DFT results

According to DFT-HSE06, a near-interface oxygen interstitial in SiO₂/4H-SiC(112̄0) (host a-SiO₂, depth from interface 2: 1.0 Å, bonded neighbors: 2 Si at q = +2, 2 Si at q = -2) (remark: one site in one model; includes a wider rearrangement of the stack; the defect moves or rebonds away from this site; its depth differs with its charge; this method missed its lab check; includes rebonding) has an E_vert(0 → +1) − EV in 4H-SiC of -0.01 eV, a Franck-Condon relaxation energy in charge state +1 after the vertical transition from 0 of 2.11 eV and a ΔQ (+1/0) of 13.1 amu^½ Å.